## SnO2(0001) surface (space group #154), 8.5-Å-thick slab
SCAN results
E_vac − E_CBM: 5.81 eV
observed: SnO2 (P42/mnm): electron affinity 4.8 eV

## ordered Ge0.5Si0.5O2(100) surface (space group #31), 7.0-Å-thick slab
PBEsol results
E_vac − E_CBM: 5.90 eV

## InGaO3(0001) surface (space group #148), 19.1-Å-thick slab
r2SCAN results
E_vac − E_CBM: 3.92 eV

## ordered GaSe0.5S0.5 (space group #186), two-dimensional structure, 3-layer
HSE06@PBE results
remark: doubtful
E_vac − E_CBM: 3.37 eV

## LaNbO4(001) surface (space group #88), 8.8-Å-thick slab
r2SCAN results
E_vac − E_CBM: 2.73 eV

## PbSbO2Br(100) surface (space group #107), 7.9-Å-thick slab
PBE results
E_vac − E_CBM: 3.55 eV

## BiSb5Se6Te3, two-dimensional structure
PBE+D3 results
E_vac − E_CBM: 4.77 eV

## ordered PbTe0.5S0.5(110) surface (space group #123), 12.6-Å-thick slab
vdW-DF-cx results
E_vac − E_CBM: 4.02 eV